SiO₂(101) surface (α-cristobalite) bearing 4.9 OH/nm² as single silanols, reaction O-SiMe3* + WF6 → O-WF5* + SiMe3F (inhibitor's displacement; following O-H* + SiMe3(NMe2) → O-SiMe3* + HNMe2; the grafted Si is bonded to one O of the surface), lateral cell area of 1.63 nm² by transition-state theory on r2SCAN+rVV10 (remark: not checked against measurements; a higher saddle may lie on the way) -> log10 of the rate coefficient in s⁻¹ for crossing the barrier out of the adsorbed state at 300 °C -4.7, log10 of the rate coefficient in s⁻¹ for crossing the barrier out of the adsorbed state at 400 °C -2.6
H-covered Si(001)-2×1, reaction GeCl2(g) + H* → GeHCl2* (insertion in a surface bond) at a surface Si atom, 2.36 nm² cell by transition-state theory on r2SCAN+rVV10 (remark: not checked against measurements) -> common logarithm of the rate coefficient in s⁻¹ for reaction from the adsorbed state at T = 800 °C 7.2, common logarithm of the rate coefficient in s⁻¹ for reaction from the adsorbed state at T = 1000 °C 8.0
hydroxylated monoclinic HfO2(-111), with 2.3 terminal OH and 2.3 bridging OH per nm², reaction O-H* + Hf(OiPr)4 → O-Hf(OiPr)3* + iPrOH (first ligand exchange), 1.31 nm² cell by transition-state theory on rev-vdW-DF2//r2SCAN+rVV10 (remark: r2SCAN+rVV10 missed its lab check on barriers; the products lie above the transition state) -> log10 of the rate coefficient in s⁻¹ for crossing the barrier out of the adsorbed state at 100 °C 6.1, log10 of the rate coefficient in s⁻¹ for crossing the barrier out of the adsorbed state at 200 °C 7.5, log10 of the rate coefficient in s⁻¹ for crossing the barrier out of the adsorbed state at 300 °C 8.5, log10 of the rate coefficient in s⁻¹ for crossing the barrier out of the adsorbed state at 400 °C 9.1
Ge(100)-2×1 with the dangling bond of every dimer atom saturated by one H, etch step (*Ge)2(*GeH)GeH + HF(g) + H2O(g) → (*Ge)2(*GeH)GeF + H2(g) + H2O(g) (HF replacing H, with H2O as the proton's relay), 1.28 nm² slab model by transition-state theory on HSE06-D3(BJ)//r2SCAN+rVV10 with a CCSD(T) cluster correction (remark: r2SCAN+rVV10 missed its lab check on barriers) -> common logarithm of the rate coefficient in s⁻¹ for crossing the barrier from the adsorbed state at 25 °C -18.4, common logarithm of the rate coefficient in s⁻¹ for crossing the barrier from the adsorbed state at 250 °C -5.3, common logarithm of the rate coefficient in s⁻¹ for crossing the barrier from the adsorbed state at 600 °C 1.7
(0001) surface of β-Si₃N₄ with 6.0 NH₂ nm⁻² and 6.0 NH nm⁻², etch step (*N)SiF3 + HF(g) + NH3(g) → *NH + NH3(g) + SiF4(g) (HF breaking the last Si-N back bond, with NH3 as the proton's relay; once the site has reacted with 2 HF; the site also has a dative bond), A = 1.50 nm² per surface cell by transition-state theory on ωB97M-V//r2SCAN+rVV10 with a CCSD(T) cluster correction (remark: r2SCAN+rVV10 missed its lab check on barriers; the reference surface relaxed to a lower form) -> log10 of the unimolecular rate constant in s⁻¹ at 25 °C, adsorbed state to transition state -3.7, log10 of the unimolecular rate constant in s⁻¹ at 250 °C, adsorbed state to transition state 3.1, log10 of the unimolecular rate constant in s⁻¹ at 600 °C, adsorbed state to transition state 6.8
otherwise clean Si(001)-2×1 with one Sb atom in the nearest top site of the same kind that isn't bonded to the site, reaction Cl* + H* → HCl(g) (recombinative desorption) at the two atoms of one dimer (Si-Cl and Si-H), lateral cell area of 2.36 nm² by transition-state theory on rev-vdW-DF2//r2SCAN+rVV10 (remark: r2SCAN+rVV10 missed its lab check on barriers; the products lie above the transition state; the saddle may be that of another motion) -> common logarithm of the reaction rate constant over the barrier (s⁻¹) at T = 400 °C -3.7, common logarithm of the reaction rate constant over the barrier (s⁻¹) at T = 600 °C 0.5, common logarithm of the reaction rate constant over the barrier (s⁻¹) at T = 800 °C 3.2, common logarithm of the reaction rate constant over the barrier (s⁻¹) at T = 1000 °C 5.0
otherwise Cl-passivated Si(001)-2×1 surface, reaction H* + H* → H2(g) (recombinative desorption) at the two atoms of one dimer (Ge-H and Ge-H), lateral cell area of 2.36 nm² by transition-state theory on ωB97M-V//r2SCAN+rVV10 with a CCSD(T) cluster correction (remark: r2SCAN+rVV10 missed its lab check on barriers) -> common logarithm of the reaction rate constant over the barrier (s⁻¹) at T = 400 °C -4.7, common logarithm of the reaction rate constant over the barrier (s⁻¹) at T = 600 °C -0.5, common logarithm of the reaction rate constant over the barrier (s⁻¹) at T = 800 °C 2.2, common logarithm of the reaction rate constant over the barrier (s⁻¹) at T = 1000 °C 4.0
otherwise H-covered Si(001)-2×1, with one C atom in the nearest like top site that isn't bonded to the site, reaction Cl* + H* → HCl(g) (recombinative desorption) at the two atoms of one dimer (Si-Cl and Si-H), 2.36 nm² cell by transition-state theory on RPBE//r2SCAN+rVV10 (remark: r2SCAN+rVV10 missed its lab check on barriers; the products lie above the transition state; the saddle may be that of another motion) -> common logarithm of the reaction rate constant over the barrier (s⁻¹) at T = 400 °C -4.5, common logarithm of the reaction rate constant over the barrier (s⁻¹) at T = 600 °C -0.3, common logarithm of the reaction rate constant over the barrier (s⁻¹) at T = 800 °C 2.4, common logarithm of the reaction rate constant over the barrier (s⁻¹) at T = 1000 °C 4.2